Calculated properties

- TiRhPtCu in Pmmm, pressure: 3 GPa: r2SCAN+D3(BJ)-ATM mean density of states in a window of roughly ±0.2 eV centred on EF 0.194 states/eV per atom, average vF 4.322 10⁵ m/s
- Ta3Cr2Mo4 in P-3m1, +1.5% uniaxial strain along [1-100]: DFT (r2SCAN) mean density of states in a window of roughly ±0.2 eV centred on EF 0.563 states/eV per atom, E_strained − E_unstrained 2.244 meV/atom, stress along the uniaxial loading direction (positive for tension) 3.032 GPa
- Co3Pd5 in P4/mmm, biaxial ε∥ = +1.5%, (001) plane: DFT (PBEsol) mean density of states in a window of roughly ±0.2 eV centred on EF 1.115 states/eV per atom, spin polarisation near the Fermi level -73.49 %, highest spin magnetic moment among all atomic sites 1.986 μB, MAE (positive for easy axis) -0.086 meV/atom, MAE per unit volume (positive for easy-axis anisotropy) -1.040 MJ/m³, orbital moment of the most magnetic element 0.103 μB
- NiAg8 in I4/mmm, strained +2.25% in shear between [001] and [100]: DFT (PBEsol) (remark: doubtful: the k-mesh, or the interpolation on it, may be too coarse) mean density of states in a window of roughly ±0.2 eV centred on EF 0.334 states/eV per atom
- face-centered cubic gold, biaxial ε∥ = -0.75%, (111) plane: AM05 mean density of states in a window of roughly ±0.2 eV centred on EF 0.290 states/eV per atom, average vF 13.24 10⁵ m/s
- ordered Hf1.5Zr0.5C in Pm: MN12-L mean density of states in a window of roughly ±0.2 eV centred on EF 0.515 states/eV per atom
- NiTeBr in C2/m: rev-vdW-DF2 mean density of states in a window of roughly ±0.2 eV centred on EF 0.821 states/eV per atom
- LiCuAg3Zn4 in Imm2, biaxial ε∥ = +0.5%, (010) plane: HISS mean density of states in a window of roughly ±0.2 eV centred on EF 0.217 states/eV per atom, E_strained − E_unstrained 0.363 meV/atom, mean biaxial stress (tension positive) 0.841 GPa
- Ba4Pt in Pm-3m, biaxial ε∥ = +0.75%, (001) plane: optB88-vdW mean density of states in a window of roughly ±0.2 eV centred on EF 0.782 states/eV per atom
- YCo in Cmcm, uniaxial ε_[100] = -3%, ε⊥ = 0: DFT (PBEsol) mean density of states in a window of roughly ±0.2 eV centred on EF 0.854 states/eV per atom, average vF 1.743 10⁵ m/s, E_strained − E_unstrained 5.859 meV/atom, stress along the uniaxial loading direction (positive for tension) -3.257 GPa
- MgTiAg4 in Cmmm, uniaxially strained by +1.5% along [100]: r2SCAN+SOC mean density of states in a window of roughly ±0.2 eV centred on EF 0.454 states/eV per atom
- YNb2Al4 in I4/mmm: hybrid DFT (HSE06) mean density of states in a window of roughly ±0.2 eV centred on EF 0.338 states/eV per atom, GH 87.48 GPa, VRH-averaged elastic modulus E 211.9 GPa, elastic stiffness coefficient c11 217.0 GPa, elastic stiffness coefficient c12 91.10 GPa, elastic stiffness coefficient c13 59.42 GPa
- TiRh in P4/mmm, uniaxially strained by +3% along [001]: HSE12s (remark: doubtful: the average over energy may be far from the value at the Fermi level itself, and can even change the other way) mean density of states in a window of roughly ±0.2 eV centred on EF 0.739 states/eV per atom
- ScPtCuZn in F-43m: r2SCAN+SOC mean density of states in a window of roughly ±0.2 eV centred on EF 0.480 states/eV per atom, average vF 6.260 10⁵ m/s
- hexagonal vanadium disilicide: DFT (LDA) mean density of states in a window of roughly ±0.2 eV centred on EF 0.586 states/eV per atom
- Hf2Se in P63/mmc: DFT (PBEsol) mean density of states in a window of roughly ±0.2 eV centred on EF 0.395 states/eV per atom, GH 75.06 GPa, VRH-averaged elastic modulus E 188.2 GPa, elastic stiffness coefficient c11 190.7 GPa, elastic stiffness coefficient c12 76.41 GPa, elastic stiffness coefficient c13 89.66 GPa
- TiMoPt4 in Pmmm: v2-sregTM mean density of states in a window of roughly ±0.2 eV centred on EF 0.611 states/eV per atom
- InYGa in P-62m: mBEEF mean density of states in a window of roughly ±0.2 eV centred on EF 0.604 states/eV per atom
- Ga2TeS in P4/mmm, on the lattice of Al2TeS: DFT (PBEsol) mean density of states in a window of roughly ±0.2 eV centred on EF 0.334 states/eV per atom, average vF 8.903 10⁵ m/s
- ZnNbF6 in Fm-3m, -0.5% biaxial strain in the (001) plane: TM (remark: doubtful: the average over energy may be far from the value at the Fermi level itself, and can even change the other way) mean density of states in a window of roughly ±0.2 eV centred on EF 1.831 states/eV per atom
- TiCuPtAl in F-43m: DFT (r2SCAN) mean density of states in a window of roughly ±0.2 eV centred on EF 0.372 states/eV per atom, average vF 2.727 10⁵ m/s
- Zr4TaN4 in I4/m: DFT (r2SCAN) mean density of states in a window of roughly ±0.2 eV centred on EF 0.286 states/eV per atom
- Ru2PtAl4 in R-3m: DFT (PBEsol) mean density of states in a window of roughly ±0.2 eV centred on EF 0.423 states/eV per atom, GH 69.68 GPa, VRH-averaged elastic modulus E 184.5 GPa, elastic stiffness coefficient c11 298.5 GPa, elastic stiffness coefficient c12 127.0 GPa, elastic stiffness coefficient c13 118.0 GPa
- ordered Mg0.875Zn0.125 in P-6m2, uniaxially strained by -1% along [1-100]: rVV10 (remark: doubtful) mean density of states in a window of roughly ±0.2 eV centred on EF 0.345 states/eV per atom